Calculated properties

We ran DFT-r2SCAN on Sc4N [R-3m, rhombohedral] (remark: the magnetic order is undecided) and found that its net spin moment is 0.4 μ_B/atom.
When Ac2PtBiSb [P-6m2, hexagonal] is calculated with r2SCAN+D4, the net spin moment is 0.0 μ_B/atom.
We ran r2SCAN+rVV10 on CuMnVSe4 [I222, orthorhombic] and found that its net spin moment is 0.0 μ_B/atom.
When TaIrSi [Pnma, orthorhombic] is calculated with r2SCAN+rVV10, the net spin moment is 0.0 μ_B/atom.
We ran r2SCAN+U on Nb2VO5 [C2/c, monoclinic] and found that its net spin moment is 0.0 μ_B/atom.
When TaOsIr [Imm2, orthorhombic] is calculated with DFT-r2SCAN (remark: the magnetic order is undecided), the net spin moment is 0.1 μ_B/atom.
When Zr4VMn6Si [P-3m1, trigonal] is calculated with DFT-r2SCAN, the net spin moment is 1.0 μ_B/atom.
When Hf6V2Ge [P1, triclinic] is calculated with DFT-r2SCAN (remark: the magnetic order is undecided), the net spin moment is 0.0 μ_B/atom.
When ZrMnAu2 [C2/m] is calculated with DFT-r2SCAN, the net spin moment is 0.0 μ_B/atom.
We ran DFT-r2SCAN on Ta4Si [P4/mbm] and found that its net spin moment is 0.0 μ_B/atom.
When Mn2SnSiO6 [P21/c, monoclinic] is calculated with r2SCAN+U+rVV10, the net spin moment is 0.0 μ_B/atom.
When CoPd5Si2 [P-1, triclinic] is calculated with DFT-r2SCAN (remark: the magnetic order is undecided), the net spin moment is 0.2 μ_B/atom.
When BiAl3Te6 [P622, hexagonal] is calculated with r2SCAN+rVV10, the net spin moment is 0.0 μ_B/atom.
We ran DFT-r2SCAN on Rb2K2ZrPo4 [Pmmn, orthorhombic] and found that its net spin moment is 0.0 μ_B/atom.
When Mn2N3 [P-3m1] is calculated with DFT-r2SCAN, the net spin moment is 0.0 μ_B/atom.
We ran r2SCAN+rVV10 on Rb2CrSe2 [Immm, orthorhombic] and found that its net spin moment is 0.0 μ_B/atom.
When ZrWO4 [C2/c] is calculated with DFT-r2SCAN, the net spin moment is 0.0 μ_B/atom.
When Hf2V3FeC2 [P4mm, tetragonal] is calculated with DFT-r2SCAN, the net spin moment is 0.0 μ_B/atom.
When ZrNbO4 [C2/m, monoclinic] is calculated with DFT-HSE06, the net spin moment is 0.0 μ_B/atom.
When Sr3Cu2WO9 [P-3m1, trigonal] is calculated with r2SCAN+U, the net spin moment is 0.0 μ_B/atom.
We ran DFT-r2SCAN on Zr2SiN4 [Fd-3m, cubic] and found that its net spin moment is 0.0 μ_B/atom.
We ran DFT-r2SCAN on La2Sn2Te [Amm2, orthorhombic] and found that its net spin moment is 0.0 μ_B/atom.
We ran r2SCAN+rVV10 on AgBi3 [P21/m] and found that its net spin moment is 0.0 μ_B/atom.
We ran DFT-r2SCAN on RbKAgO(NO3) [Pca21, orthorhombic] and found that its net spin moment is 0.0 μ_B/atom.
When Y2Cu2MgS5 [C2/m, monoclinic] is calculated with r2SCAN+rVV10, the net spin moment is 0.0 μ_B/atom.
We ran r2SCAN+rVV10 on HfSnWSe6 [P3m1, trigonal] and found that its net spin moment is 0.0 μ_B/atom.
When Li2AgSiO4 [I-42m] is calculated with DFT-r2SCAN, the net spin moment is 0.0 μ_B/atom.
When Y3MoN5 [P21/c, monoclinic] is calculated with DFT-r2SCAN, the net spin moment is 0.0 μ_B/atom.
We ran DFT-r2SCAN on ZnW2O5 [Pbca, orthorhombic] and found that its net spin moment is 0.0 μ_B/atom.
We ran DFT-r2SCAN on Zn2Co3AlS8 [P-43m, cubic] and found that its net spin moment is 0.0 μ_B/atom.
When SrAuP [P63/mmc] is calculated with DFT-r2SCAN, the net spin moment is 0.0 μ_B/atom.
We ran DFT-r2SCAN on BiSnCl5 [P21/c, monoclinic] and found that its net spin moment is 0.0 μ_B/atom.